First-principles data

Within r2SCAN+U shifted to the HSE06 gap, LiCuCrF6 in C2/c is found to have a photon energy at which the direct absorption coefficient reaches 1 μm⁻¹ of 3.89 eV, a computed absorption onset relative to the band gap of 0.09 eV, a photon energy at which the direct absorption coefficient reaches 10 μm⁻¹ of 4.02 eV, an α_dir(589 nm) of 0.00 per μm and an ideal solar cell efficiency for a 0.5 μm thick absorber with direct absorption only of 0.1 %. O9 S2 U1 in P1̄ was studied in r2SCAN shifted to the HSE06 gap, where its photon energy at which the direct absorption coefficient reaches 1 μm⁻¹ equals 4.70 eV, its computed absorption onset relative to the band gap equals 0.06 eV, its photon energy at which the direct absorption coefficient reaches 10 μm⁻¹ equals 4.94 eV, its α_dir(589 nm) equals 0.00 per μm and its ideal solar cell efficiency for a 0.5 μm thick absorber with direct absorption only equals 0.0 %. Within r2SCAN+U shifted to the HSE06 gap, Cu2CoF6 in Cc is found to have a photon energy at which the direct absorption coefficient reaches 1 μm⁻¹ of 3.22 eV, a computed absorption onset relative to the band gap of 0.04 eV, a photon energy at which the direct absorption coefficient reaches 10 μm⁻¹ of 3.39 eV, an α_dir(589 nm) of 0.00 per μm and an ideal solar cell efficiency for a 0.5 μm thick absorber with direct absorption only of 2.6 %. Cs2 H6 Li1 Rh1 in P3̄m1 was studied in r2SCAN shifted to the HSE06 gap, where its photon energy at which the direct absorption coefficient reaches 1 μm⁻¹ equals 4.96 eV, its computed absorption onset relative to the band gap equals 0.33 eV, its photon energy at which the direct absorption coefficient reaches 10 μm⁻¹ equals 5.56 eV, its α_dir(589 nm) equals 0.00 per μm and its ideal solar cell efficiency for a 0.5 μm thick absorber with direct absorption only equals 0.0 %. Within r2SCAN shifted to the HSE06 gap, Hf1 K1 Na1 O3 in C2/c is found to have a photon energy at which the direct absorption coefficient reaches 1 μm⁻¹ of 5.56 eV, a computed absorption onset relative to the band gap of 0.34 eV, a photon energy at which the direct absorption coefficient reaches 10 μm⁻¹ of 6.66 eV, an α_dir(589 nm) of 0.00 per μm and an ideal solar cell efficiency for a 0.5 μm thick absorber with direct absorption only of 0.0 %. Cs1 Li1 Se3 Th1 in Cmcm was studied in r2SCAN+rVV10 shifted to the HSE06 gap, where its photon energy at which the direct absorption coefficient reaches 1 μm⁻¹ equals 3.44 eV, its computed absorption onset relative to the band gap equals 0.26 eV, its photon energy at which the direct absorption coefficient reaches 10 μm⁻¹ equals 3.68 eV, its α_dir(589 nm) equals 0.00 per μm and its ideal solar cell efficiency for a 0.5 μm thick absorber with direct absorption only equals 1.5 %. Within r2SCAN shifted to the HSE06 gap, Be1 O6 V2 in C2/c is found to have a photon energy at which the direct absorption coefficient reaches 1 μm⁻¹ of 4.25 eV, a computed absorption onset relative to the band gap of 0.17 eV, a photon energy at which the direct absorption coefficient reaches 10 μm⁻¹ of 4.75 eV, an α_dir(589 nm) of 0.00 per μm and an ideal solar cell efficiency for a 0.5 μm thick absorber with direct absorption only of 0.0 %. As2 La1 O8 Sc1 in P3̄m1 was studied in r2SCAN shifted to the HSE06 gap, where its photon energy at which the direct absorption coefficient reaches 1 μm⁻¹ equals 6.17 eV, its computed absorption onset relative to the band gap equals 0.51 eV, its photon energy at which the direct absorption coefficient reaches 10 μm⁻¹ equals 6.32 eV, its α_dir(589 nm) equals 0.00 per μm and its ideal solar cell efficiency for a 0.5 μm thick absorber with direct absorption only equals 0.0 %. Pb2Br3Cl in C2/m was studied in r2SCAN+rVV10 shifted to the HSE06 gap, where its photon energy at which the direct absorption coefficient reaches 1 μm⁻¹ equals 3.94 eV, its computed absorption onset relative to the band gap equals 0.07 eV, its photon energy at which the direct absorption coefficient reaches 10 μm⁻¹ equals 4.44 eV, its α_dir(589 nm) equals 0.00 per μm and its ideal solar cell efficiency for a 0.5 μm thick absorber with direct absorption only equals 0.0 %. Mn2 Na2 O6 Zn1 in C2/m was studied in r2SCAN+U shifted to the HSE06 gap, where its photon energy at which the direct absorption coefficient reaches 1 μm⁻¹ equals 3.49 eV, its computed absorption onset relative to the band gap equals 0.09 eV, its photon energy at which the direct absorption coefficient reaches 10 μm⁻¹ equals 4.17 eV, its α_dir(589 nm) equals 0.00 per μm and its ideal solar cell efficiency for a 0.5 μm thick absorber with direct absorption only equals 1.3 %. Within r2SCAN shifted to the HSE06 gap+SOC, SrPbHf2O6 in Imm2 is found to have a photon energy at which the direct absorption coefficient reaches 1 μm⁻¹ of 4.36 eV, a computed absorption onset relative to the band gap of 0.16 eV, a photon energy at which the direct absorption coefficient reaches 10 μm⁻¹ of 4.48 eV, an α_dir(589 nm) of 0.00 per μm and an ideal solar cell efficiency for a 0.5 μm thick absorber with direct absorption only of 0.0 %. Ho1 Li1 S2 in R3̄m was studied in r2SCAN shifted to the HSE06 gap (remark: 4f levels left out), where its photon energy at which the direct absorption coefficient reaches 1 μm⁻¹ equals 4.01 eV, its computed absorption onset relative to the band gap equals 1.13 eV, its photon energy at which the direct absorption coefficient reaches 10 μm⁻¹ equals 4.04 eV, its α_dir(589 nm) equals 0.00 per μm and its ideal solar cell efficiency for a 0.5 μm thick absorber with direct absorption only equals 0.0 %. As2 Cs3 F9 in P3̄m1 was studied in r2SCAN shifted to the HSE06 gap, where its photon energy at which the direct absorption coefficient reaches 1 μm⁻¹ equals 4.89 eV, its computed absorption onset relative to the band gap equals 0.09 eV, its photon energy at which the direct absorption coefficient reaches 10 μm⁻¹ equals 5.00 eV, its α_dir(589 nm) equals 0.00 per μm and its ideal solar cell efficiency for a 0.5 μm thick absorber with direct absorption only equals 0.0 %. Within r2SCAN+rVV10 shifted to the HSE06 gap, Cs1 O2 P1 S1 in P1̄ is found to have a photon energy at which the direct absorption coefficient reaches 1 μm⁻¹ of 5.89 eV, a computed absorption onset relative to the band gap of 0.33 eV, a photon energy at which the direct absorption coefficient reaches 10 μm⁻¹ of 6.24 eV, an α_dir(589 nm) of 0.00 per μm and an ideal solar cell efficiency for a 0.5 μm thick absorber with direct absorption only of 0.0 %. Within r2SCAN shifted to the HSE06 gap+SOC, I3 Na1 Sr1 in P6̄ is found to have a photon energy at which the direct absorption coefficient reaches 1 μm⁻¹ of 4.55 eV, a computed absorption onset relative to the band gap of 0.37 eV, a photon energy at which the direct absorption coefficient reaches 10 μm⁻¹ of 4.69 eV, an α_dir(589 nm) of 0.00 per μm and an ideal solar cell efficiency for a 0.5 μm thick absorber with direct absorption only of 0.0 %. Within r2SCAN+rVV10 shifted to the HSE06 gap, C₉H₁₄N₂O₂ in P2₁ is found to have a photon energy at which the direct absorption coefficient reaches 1 μm⁻¹ of 5.99 eV, a computed absorption onset relative to the band gap of 0.06 eV, a photon energy at which the direct absorption coefficient reaches 10 μm⁻¹ of 6.12 eV, an α_dir(589 nm) of 0.00 per μm and an ideal solar cell efficiency for a 0.5 μm thick absorber with direct absorption only of 0.0 %. Within r2SCAN+rVV10 shifted to the HSE06 gap, Al2 Ba1 Se4 in P4/nbm is found to have a photon energy at which the direct absorption coefficient reaches 1 μm⁻¹ of 4.54 eV, a computed absorption onset relative to the band gap of 0.65 eV, a photon energy at which the direct absorption coefficient reaches 10 μm⁻¹ of 4.85 eV, an α_dir(589 nm) of 0.00 per μm and an ideal solar cell efficiency for a 0.5 μm thick absorber with direct absorption only of 0.0 %. CsNiSbCl6 in P312 was studied in r2SCAN+U+rVV10 shifted to the HSE06 gap, where its photon energy at which the direct absorption coefficient reaches 1 μm⁻¹ equals 4.53 eV, its computed absorption onset relative to the band gap equals 1.09 eV, its photon energy at which the direct absorption coefficient reaches 10 μm⁻¹ equals 4.66 eV, its α_dir(589 nm) equals 0.00 per μm and its ideal solar cell efficiency for a 0.5 μm thick absorber with direct absorption only equals 0.3 %. Ce1 K2 O15 Si6 in C2/c was studied in r2SCAN shifted to the HSE06 gap, where its photon energy at which the direct absorption coefficient reaches 1 μm⁻¹ equals 4.53 eV, its computed absorption onset relative to the band gap equals 0.20 eV, its photon energy at which the direct absorption coefficient reaches 10 μm⁻¹ equals 4.61 eV, its α_dir(589 nm) equals 0.00 per μm and its ideal solar cell efficiency for a 0.5 μm thick absorber with direct absorption only equals 0.0 %. Within r2SCAN shifted to the HSE06 gap, Ca1 La1 Mg1 Nb1 O6 in Cm is found to have a photon energy at which the direct absorption coefficient reaches 1 μm⁻¹ of 5.31 eV, a computed absorption onset relative to the band gap of 0.14 eV, a photon energy at which the direct absorption coefficient reaches 10 μm⁻¹ of 5.51 eV, an α_dir(589 nm) of 0.00 per μm and an ideal solar cell efficiency for a 0.5 μm thick absorber with direct absorption only of 0.0 %. Within r2SCAN shifted to the HSE06 gap, Ca2 K2 Np1 O6 in C2/m is found to have a photon energy at which the direct absorption coefficient reaches 1 μm⁻¹ of 5.37 eV, a computed absorption onset relative to the band gap of 1.03 eV, a photon energy at which the direct absorption coefficient reaches 10 μm⁻¹ of 5.46 eV, an α_dir(589 nm) of 0.00 per μm and an ideal solar cell efficiency for a 0.5 μm thick absorber with direct absorption only of 0.0 %. Within r2SCAN shifted to the HSE06 gap, Li2GdHoF8 in I-4 (remark: 4f levels left out) is found to have a photon energy at which the direct absorption coefficient reaches 1 μm⁻¹ of 10.15 eV, a computed absorption onset relative to the band gap of 0.05 eV, a photon energy at which the direct absorption coefficient reaches 10 μm⁻¹ of 11.70 eV, an α_dir(589 nm) of 0.00 per μm and an ideal solar cell efficiency for a 0.5 μm thick absorber with direct absorption only of 0.0 %. Ba7 O24 Sr1 Ti8 in I4mm was studied in r2SCAN shifted to the HSE06 gap, where its photon energy at which the direct absorption coefficient reaches 1 μm⁻¹ equals 3.79 eV, its computed absorption onset relative to the band gap equals 0.47 eV, its photon energy at which the direct absorption coefficient reaches 10 μm⁻¹ equals 4.16 eV, its α_dir(589 nm) equals 0.00 per μm and its ideal solar cell efficiency for a 0.5 μm thick absorber with direct absorption only equals 0.3 %. Cl6 Hg2 K1 Li1 in R3̄ was studied in r2SCAN+rVV10 shifted to the HSE06 gap, where its photon energy at which the direct absorption coefficient reaches 1 μm⁻¹ equals 4.30 eV, its computed absorption onset relative to the band gap equals 0.41 eV, its photon energy at which the direct absorption coefficient reaches 10 μm⁻¹ equals 4.77 eV, its α_dir(589 nm) equals 0.00 per μm and its ideal solar cell efficiency for a 0.5 μm thick absorber with direct absorption only equals 0.0 %.